Q: What does r2SCAN give for Sn₄Pb [I4/m]?
A: The formation energy per atom is 0.19 eV/atom.

Task: estimate the PBEsol result for PtTe3 [P4/mmm].
Answer: formation energy per atom 0.07 eV/atom

Q: What does PBEsol give for La₂YLuO₆ [P2₁/c]?
A: The formation energy per atom is -3.54 eV/atom.

Q: What does PET-MAD-S 1.6 (machine-learned potential) give for Ru3InSi2 [P4/mmm]?
A: The formation energy per atom is -0.48 eV/atom.

Q: What does HSE06 give for SbRuO₃ [R3c] (remark: doubtful: it relaxed to a cell whose proportions differ from the given one's by over 8%)?
A: The formation energy per atom is -0.83 eV/atom.

Task: estimate the r2SCAN result for V₃N₂ [R3̄c].
Answer: formation energy per atom -1.15 eV/atom

Task: estimate the SG4 result for YAu₄Ag₂ [I4/mmm].
Answer: formation energy per atom -0.37 eV/atom

Task: estimate the LDA result for ZnGa₂Se₂ [R3̄m].
Answer: formation energy per atom -0.19 eV/atom

Q: What does PET-OMAD-S (machine-learned potential) give for TiMo₃N₄ [P6̄m2]?
A: The formation energy per atom is -0.91 eV/atom.

Q: What does LDA give for K₄CdBi₂ [R3̄m]?
A: The formation energy per atom is -0.38 eV/atom.

Task: estimate the HSE06 result for Ba2AuCu2 [R-3m].
Answer: formation energy per atom -0.19 eV/atom

Task: estimate the MACE-MPA-0 (machine-learned potential) result for Ga₅AlP₄As₂ [P3m1].
Answer: formation energy per atom -0.26 eV/atom

Task: estimate the MACE-MPA-0+D3(BJ) (machine-learned potential) result for LuNbO₄ (lutetium niobate) [P4/nbm].
Answer: formation energy per atom -3.34 eV/atom

Task: estimate the MACE-MPA-0 (machine-learned potential) result for WSi₃C₄ [Amm2].
Answer: formation energy per atom 0.06 eV/atom

Q: What does vdW-DF-cx give for BAl₃P₃Sb [Amm2]?
A: The formation energy per atom is -0.30 eV/atom.

Q: What does MS-PBEl give for Cu2HgSiSTe2Se [Cm] (remark: doubtful: it includes the strain energy of another functional's geometry)?
A: The formation energy per atom is -0.17 eV/atom.

Task: estimate the PBEsol result for ScTi [P3̄m1] (2:2 superlattice).
Answer: formation energy per atom 0.08 eV/atom

Q: What does revTPSS give for Nb₃V₂Ge [Cmmm] (remark: doubtful: it includes the strain energy of another functional's geometry)?
A: The formation energy per atom is -0.18 eV/atom.

Task: estimate the r2SCAN result for Zn₂ZrTi [P4mm].
Answer: formation energy per atom -0.16 eV/atom

Task: estimate the PET-MAD-S 1.6 (machine-learned potential) result for Cs₃AgF₄ [Immm].
Answer: formation energy per atom -2.42 eV/atom

Task: estimate the PET-MAD-S 1.6 (machine-learned potential) result for LaZn₂GaGe [Imm2].
Answer: formation energy per atom -0.55 eV/atom

Task: estimate the HSE06 result for SrCr2C2 [I4/mmm].
Answer: formation energy per atom 0.19 eV/atom

Q: What does BLYP give for ZrMoN₂ [P6̄m2] (remark: doubtful: it includes the strain energy of another functional's geometry)?
A: The formation energy per atom is -0.93 eV/atom.

Task: estimate the PBEsol result for Mg₂Au₃Zn₃ [Amm2].
Answer: formation energy per atom -0.30 eV/atom